## CaZn$_2$Ga$_2$ (#139)
r2SCAN meta-GGA results
absorption of a small sphere in water (400 to 700 nm): 14 μm²/μm³
absorption of a small sphere in water (700 to 1350 nm): 8.0 μm²/μm³

## Pd$_2$RhTe$_6$ (#12)
r2SCAN+rVV10 results
absorption of a small sphere in water (400 to 700 nm): 16 μm²/μm³
absorption of a small sphere in water (700 to 1350 nm): 4.7 μm²/μm³

## Rh$_2$Zn$_4$GeSi (#187)
r2SCAN meta-GGA results
absorption of a small sphere in water (400 to 700 nm): 12 μm²/μm³
absorption of a small sphere in water (700 to 1350 nm): 5.3 μm²/μm³

## YRh$_2$Bi$_2$ (#59)
r2SCAN meta-GGA results
absorption of a small sphere in water (400 to 700 nm): 16 μm²/μm³
absorption of a small sphere in water (700 to 1350 nm): 5.1 μm²/μm³

## Sr$_3$InO (#194)
r2SCAN+rVV10 results
absorption of a small sphere in water (400 to 700 nm): 31 μm²/μm³
absorption of a small sphere in water (700 to 1350 nm): 7.1 μm²/μm³

## BaCa$_2$Cu$_2$Ge$_2$ (#166)
r2SCAN meta-GGA results
absorption of a small sphere in water (400 to 700 nm): 13 μm²/μm³
absorption of a small sphere in water (700 to 1350 nm): 2.8 μm²/μm³

## VCoRuIr (#47)
r2SCAN meta-GGA results
absorption of a small sphere in water (400 to 700 nm): 6.7 μm²/μm³
absorption of a small sphere in water (700 to 1350 nm): 2.3 μm²/μm³

## Mg$_3$Pd$_4$As (#166)
r2SCAN meta-GGA results
absorption of a small sphere in water (400 to 700 nm): 23 μm²/μm³
absorption of a small sphere in water (700 to 1350 nm): 5.2 μm²/μm³

## PdAu5In2 (Pbam)
r2SCAN meta-GGA results
absorption of a small sphere in water (400 to 700 nm): 23 μm²/μm³
absorption of a small sphere in water (700 to 1350 nm): 4.3 μm²/μm³

## SrIrInSn (#160)
r2SCAN meta-GGA results
absorption of a small sphere in water (400 to 700 nm): 27 μm²/μm³
absorption of a small sphere in water (700 to 1350 nm): 7.3 μm²/μm³

## Nb$_4$CoNi (#97)
r2SCAN meta-GGA results
absorption of a small sphere in water (400 to 700 nm): 11 μm²/μm³
absorption of a small sphere in water (700 to 1350 nm): 3.2 μm²/μm³

## V6Mo5Ni (Immm)
r2SCAN meta-GGA results
absorption of a small sphere in water (400 to 700 nm): 10 μm²/μm³
absorption of a small sphere in water (700 to 1350 nm): 2.8 μm²/μm³

## La3Ru2Pd (P4/mmm)
r2SCAN meta-GGA results
absorption of a small sphere in water (400 to 700 nm): 13 μm²/μm³
absorption of a small sphere in water (700 to 1350 nm): 5.1 μm²/μm³

## Sc$_3$MgC (#194)
r2SCAN meta-GGA results
absorption of a small sphere in water (400 to 700 nm): 22 μm²/μm³
absorption of a small sphere in water (700 to 1350 nm): 8.0 μm²/μm³

## NbVMo$_2$ (#225)
r2SCAN meta-GGA results
absorption of a small sphere in water (400 to 700 nm): 11 μm²/μm³
absorption of a small sphere in water (700 to 1350 nm): 3.9 μm²/μm³

## NpRh$_3$H (#221)
r2SCAN meta-GGA results
absorption of a small sphere in water (400 to 700 nm): 11 μm²/μm³
absorption of a small sphere in water (700 to 1350 nm): 5.9 μm²/μm³

## AuSbTe (P3m1)
r2SCAN+rVV10 results
absorption of a small sphere in water (400 to 700 nm): 7.4 μm²/μm³
absorption of a small sphere in water (700 to 1350 nm): 1.7 μm²/μm³

## MgZn$_5$ (#65)
r2SCAN meta-GGA results
absorption of a small sphere in water (400 to 700 nm): 6.7 μm²/μm³
absorption of a small sphere in water (700 to 1350 nm): 0.66 μm²/μm³

## IrZn$_2$ (#63)
r2SCAN meta-GGA results
absorption of a small sphere in water (400 to 700 nm): 15 μm²/μm³
absorption of a small sphere in water (700 to 1350 nm): 4.7 μm²/μm³

## Ag$_2$Sb$_3$S$_6$ (#12)
r2SCAN meta-GGA results
absorption of a small sphere in water (400 to 700 nm): 6.7 μm²/μm³
absorption of a small sphere in water (700 to 1350 nm): 3.0 μm²/μm³

## LaYRh$_4$ (#216)
r2SCAN meta-GGA results
absorption of a small sphere in water (400 to 700 nm): 13 μm²/μm³
absorption of a small sphere in water (700 to 1350 nm): 3.1 μm²/μm³

## Sc$_4$As$_3$S (#65)
r2SCAN meta-GGA results
absorption of a small sphere in water (400 to 700 nm): 12 μm²/μm³
absorption of a small sphere in water (700 to 1350 nm): 8.2 μm²/μm³

## Sc$_3$Rh$_2$PdSn$_3$ (#189)
r2SCAN meta-GGA results
absorption of a small sphere in water (400 to 700 nm): 12 μm²/μm³
absorption of a small sphere in water (700 to 1350 nm): 4.4 μm²/μm³

## PbSn2Po3 (Immm)
r2SCAN+rVV10 results
absorption of a small sphere in water (400 to 700 nm): 6.4 μm²/μm³
absorption of a small sphere in water (700 to 1350 nm): 1.3 μm²/μm³